Formula & Case & Theory & Integrated spin magnetization in the atom's Voronoi volume [electrons] & s contribution to the site's PAW-sphere spin magnetisation [electrons] & p-orbital spin population in the atom's PAW sphere [electrons] & d-projected spin magnetization within the atom's PAW sphere [electrons] \\
\hline
Si & Mn interstitial, charge 0, spin 3/2, about C3v symmetry, nucleus: Si with 4 Si at 2.32 to 2.35 Å, 4.8 Å from the atom with the most spin & HSE06 & 0.006 & 0.003 & 0.007 & -0.001 \\